monoclinic ZrO$_{2}$, vacancy–vacancy defect pair (V$_\text{O}$–V$_\text{O}$), charge -1, spin 1/2, on the O site with 4 Zr at a mean 2.21 Å and the O site with 4 Zr at a mean 2.21 Å, about Ci symmetry, nucleus: Zr with 6 O at 2.05 to 2.26 Å, 3.46 Å from the atom with the most spin, mean of 2 alike by r2SCAN on HSE06 geometries (remark: hardly checked against measurements for such a metal; the orbital term is left out, and may be large; the isotropic part lacks core polarization; in a test radical the isotropic part was over 25% off the all-electron value) -> Zr-91 spin-dipolar hyperfine constant A$_{dip}$ (A∥ = A$_{iso}$ + 2A_dip) -1.29 MHz